First-principles data

Compound, Space group, System, Method, Remark, Result
HfZrO4, Pc, "Al on Hf's site next to a vacancy of O, polar orthorhombic phase, Hf and Zr in alternate (001) planes, charge +2, spin 1/2, on the O site with 2 Hf and 2 Zr at a mean 2.19 Å, about C1 symmetry, nucleus: Al with 6 O at 1.91 to 1.96 Å, part of the defect, 1.94 Å from the atom with the most spin", PBEsol on HSE06 geometries, -, ²⁷Al quadrupolar coupling constant 2.85 MHz; spin-up minus spin-down electron count in the atom's Voronoi cell -0.006 electrons
interstitial F at the coincidence interface of C54 TiSi2(001) with Ti-terminated TiN(111), -, "one solute atom per 1.38 nm², matched at 7:19 surface cells, rotated by 4.2°, TiN strained by -3.1% and -3.6%, with a the shortest axis and c the longest", r²SCAN, "this method missed its lab check; an idealized interface, with no sites tried inside the TiN; may not be fully relaxed; the host has moments that may be an artifact; the interface was relaxed in a higher electronic state; the conductor would break within itself first", "ΔW_sep per solute atom (Rice-Wang), solute on the TiSi2 fracture surface, negative for embrittlement -1.73 eV; shift in the work of separation per unit interface area due to segregation, for cleavage leaving the solute on TiSi2 -0.20 J/m^2"
amorphous indium gallium zinc oxide with an atomic ratio of In:Ga:Zn = 4:1:1, -, "In atom (neighbours O at 2.05, 2.09, 2.14 and 2.20 Å; H at 1.85 Å; nearest metal In at 3.08 Å; 1.85 Å from the defect) at interstitial H (charge -1; as H on metal; nearest metals In at 1.9 Å, In at 2.1 Å, In at 2.9 Å, In at 3.0 Å and Zn at 3.4 Å)", r²SCAN, "not checked against measurements; a learned potential made the glass; usually not the lowest form at this charge; without the cell's charged background, about 0.2 eV higher per unit of positive charge; with the core hole its sign may differ", initial-state ΔBE(In 1s) vs. the In mean in the defect-free film 0.13 eV; initial-state In 1s core-level binding energy shift relative to the same atom in the defect-free structure -0.06 eV
α-Al2O3, R-3c, "As on Al's site, charge +1, spin 1/2, about C3 symmetry, nucleus: O with 3 Al at 1.89 to 2.02 Å and 1 As at 2.00 Å, 2.0 Å from the atom with the most spin, mean of 3 alike", r2SCAN on HSE06 geometries, this charge is never the stable one, spin-up minus spin-down electron count in the atom's Voronoi cell 0.079 electrons
clean Mo(110), -, "reaction C2H3O* → CH3* + CO* at a full inhibitor layer of acetic acid (bound by AcOH → C2H3O* + O* + ½ H2; 3.9 per nm²), surface cell area 1.54 nm²", transition-state theory on rev-vdW-DF2//r2SCAN+rVV10, r2SCAN+rVV10 missed its lab check on layers' densities and losses, "Arrhenius activation energy for the forward reaction (250 °C) 1.27 eV; log10 of the forward rate constant in s⁻¹ at 250 °C 0.6; log10 of the forward rate per site in s⁻¹ at 250 °C, ignoring the reverse reaction 0.6"
amorphous indium gallium zinc oxide with an atomic ratio of In:Ga:Zn = 2:1:2, -, "Zn atom (with a share of the trapped electrons; neighbours O at 1.97, 2.02 and 2.19 Å; nearest metal Ga at 2.55 Å; 1.58 Å from the defect) at an O vacancy (charge 0; the missing O was bonded to 1 In, 1 Ga and 1 Zn; nearest metals Ga at 1.5 Å, Zn at 1.6 Å, In at 2.2 Å, Zn at 3.3 Å and Zn at 3.4 Å)", r²SCAN, such values missed their lab check; a learned potential made the glass, ⁶⁷Zn quadrupolar coupling constant C_Q 19.8 MHz; η (EFG) 0.53
"bare CoSi2(111), ending in a Si-Co-Si trilayer", -, "reaction SiMe3(NMe2) → SiMe3* + NMe2* (SiMe3(NMe2) = (dimethylamino)trimethylsilane), 1.10 nm² cell", optB88-vdW//r2SCAN+rVV10, not checked against measurements, "reaction energy to the adsorbed products, relative to the separated reactants -0.60 eV"
"B/P co-doped amorphous silica (3 B and 2 P per 14 Si, Si28B6P4O75 supercell)", -, one CH4 molecule, transition-state theory on r2SCAN+rVV10, "not checked against measurements; the glass is a bond-switching model; uncertain by an order of magnitude or more; a real film may be far more permeable; in some cells counted from a lower form of the glass, or the gas only turns or shifts at the saddle", "log10 of the permeation coefficient in mol/(m·s·Pa) (low-pressure limit, 25 °C, median of 5 cells) -38.5; log10 of the permeation coefficient in mol/(m·s·Pa) (low-pressure limit, 200 °C, median of 5 cells) -29.8; log10 of the permeation coefficient in mol/(m·s·Pa) (low-pressure limit, 400 °C, median of 5 cells) -25.3; log10 of the permeation coefficient in mol/(m·s·Pa) (low-pressure limit, 900 °C, median of 5 cells) -20.7"
amorphous indium gallium zinc oxide with an atomic ratio of In:Ga:Zn = 2:1:1, -, "Ga atom (bonded to 4 O; 3.00 Å from the defect) at interstitial H (charge -1; as H on metal; nearest metals In at 1.7 Å, Zn at 2.3 Å, Ga at 3.0 Å, In at 3.4 Å and In at 3.4 Å)", LAK on r2SCAN geometries, such values missed their lab check; a learned potential made the glass; usually not the lowest form at this charge, ⁷¹Ga C_Q 13.3 MHz
gas-phase ion-pair formation e⁻ + TeCl(NMe2) → Te(NMe2)⁺ + Cl⁻ + e⁻, -, -, CCSD(T)//ωB97X-D3(BJ), not checked against measurements, minimum energy thermochemically required for the reaction at 0 K 6.56 eV
gaseous NiH, -, name: nickel monohydride, r2SCAN-D4//ωB97X-D3(BJ), not checked against measurements; a ground state's spin is unsure, adiabatic electron affinity (AEA) 0.61 eV; VDE (anion) 0.69 eV
AlN(10-10) fully covered with Al–NH2 and N–H groups (one adsorbate per top-layer Al or N), -, "gain peak (mostly the N-H stretch of hydrogen-bonded NH bonded to three Al) in the infrared difference spectrum (after less before, reacting groups only, field normal to the surface, 20 cm-1 line width) of the step N-H* + Hf(NEtMe)4 → N-Hf(NEtMe)3* + HNEtMe, 0.9 nm² surface cell", r2SCAN+rVV10, noisy force constants; the product may have lower forms, wave number (harmonic) 3197 1/cm
gaseous Ti(C6H6)2, -, -, PBE0-D3(BJ), -, "center-to-ligand Ti-C distance 2.229 Å; intrinsic atomic orbital charge of the central Ti atom 0.89 e; q(Ti) from Bader analysis, central atom 1.49 e"
the gas-phase dissociative ionization e⁻ + Si(SiCl3)Cl → Si(SiCl3) + Cl⁺ + 2 e⁻, -, -, CCSD(T)//ωB97X-D3(BJ), not checked against measurements, minimum energy thermochemically required for the reaction at 0 K 17.10 eV
bromellite (beryllium monoxide), -, "vacancy on the O sublattice, defect charge q = 0, orientation-averaged", HSE06 (partly with r2SCAN force constants) + T-matrix and Boltzmann transport, the same calculation in r2SCAN missed its lab check; a lower structure may have been missed; this charge state may not be the stable one, "threshold defect concentration (10% decrease in lattice thermal conductivity κ_lat, 300 K) 1.6e+19 cm⁻³; threshold defect concentration (50% decrease in lattice thermal conductivity κ_lat, 300 K) 2.2e+20 cm⁻³"
beta-gallia, -, "Y_Ga, octahedral Ga site, neutral charge state, defect concentration 1 × 10²⁰ cm⁻³, directionally averaged", HSE06 (partly with r2SCAN force constants) + T-matrix and Boltzmann transport, the same calculation in r2SCAN missed its lab check, lattice thermal conductivity at room temperature with a boundary scattering length of 20 nm 5.11 W/m·K; lattice thermal conductivity at room temperature with a boundary scattering length of 100 nm 7.81 W/m·K; lattice thermal conductivity at room temperature with a boundary scattering length of 1000 nm 11.5 W/m·K
amorphous indium gallium zinc oxide with an atomic ratio of In:Ga:Zn = 1:4:1, -, "O atom (neighbours Ga at 1.82 Å (which has 3 O), Ga at 1.99 Å (5 O), In at 2.18 Å (5 O); 5.64 Å from the defect) at an O vacancy holding one H (charge 0; as H on metal; the missing O was bonded to 1 In, 1 Ga and 2 Zn; nearest metals Zn at 1.7 Å, Zn at 1.9 Å, Ga at 2.2 Å, In at 2.4 Å and Ga at 3.5 Å)", r²SCAN, a learned potential made the glass; this form is never the stable one in HSE06, spin-up minus spin-down s-electron count in the atomic PAW sphere 0.005 electrons; np↑ − np↓ within the atomic PAW sphere 0.086 electrons
amorphous gallium-zinc oxide (1:2 Ga:Zn), -, "H atom (of a hydroxyl; nearest O at 1.033 and 1.43 Å; its O has Zn at 1.98 Å (which has 3 O), Zn at 2.05 Å (5 O), Ga at 2.26 Å (4 O)) at interstitial H (charge -1; as a hydroxyl; nearest metals Zn at 2.3 Å, Zn at 2.4 Å, Ga at 2.6 Å, Ga at 2.6 Å and Ga at 2.9 Å)", HSE06 on r2SCAN geometries, "such values missed their lab check, which had only other elements; a learned potential made the glass; metals trap two of the electrons, and in HSE06 such forms are almost never as stable as charge +1", ²H quadrupolar coupling constant (C_Q) 0.130 MHz; η (EFG) 0.06
monoclinic (P21/c) Hf0.75Zr0.25O2 with Ga on 6.25% of the cation sites and compensating vacancies on 1.56% of the O sites, -, "stress-free, one quasi-random Hf23Zr7Ga2O63 cell", HSE, not checked against measurements, "short lattice constant of the pseudocubic cell 5.132 Å; pseudocubic lattice parameter bpc, with apc ≤ bpc ≤ cpc 5.151 Å; length of the longest pseudocubic cell edge 5.312 Å"
clean GaN(10-10) surface, -, "reaction SiH4(g) → SiH3* + H* (dissociative adsorption; SiH3 goes to the N atom and H to the Ga atom) at two bonded surface atoms (bare Ga and bare N), 1.32 nm² supercell", r2SCAN+rVV10, -, "R(Si-N) in the transition-state geometry, new bond 2.41 Å; R(H-Ga) in the transition-state geometry, new bond 1.82 Å; TS bond length of the Si–H bond that is cleaved 1.59 Å; lower bound on the TS imaginary frequency 141 1/cm"
decomposition of chemisorbed or physisorbed CH3N(CH)CH3 to surface-bound CH3N(C)CH3 and H on Al/Ni-terminated NiAl(110), -, -, harmonic transition-state theory on RPBE//rev-vdW-DF2, -, log10 of the forward rate constant in s⁻¹ at 200 °C 9.5; log10 of the forward rate constant in s⁻¹ at 300 °C 10.4; log10 of the forward rate constant in s⁻¹ at 400 °C 11.1; log10 of the backward rate constant in site⁻¹ s⁻¹ at 300 °C and unit coverages 5.7
rutile TiO2 with 4 interstitial H and 1 Ti vacancy in 16 formula units, -, "lowest-energy config. found, stress = 0, SG Cm, ideal rutile axes, a ≤ b", GGA-PBEsol, "not checked against measurements; functionals disagree on whether it's polar; the cell is polar, so this may be a frozen ferroelectric's response; undoped rutile TiO2 comes out much too soft; includes local shifts around the defects", ionic contribution to the polarization based on formal charges 1.7 μC/cm2
a single Ir adatom on Ir(111) with Pd in a quarter of its top layer, -, -, RPBE, the same calculation in r2SCAN+rVV10 missed its lab check on metal adatoms; the added element's arrangement is assumed, adatom binding energy relative to the free atom (negative = bound) -5.114 eV
"Si(100)-(2×1), with one H on each dimer atom", -, "reaction Mo(C6H6)2 → Mo(C6H6)* + C6H6, 1.18 nm² cell", optB88-vdW//r2SCAN+rVV10, not checked against measurements; a structure isn't fully relaxed; other bonds change too, "reaction energy to the adsorbed products, relative to the separated reactants -0.22 eV; net reaction energy with reactants and products at infinite separation 0.27 eV"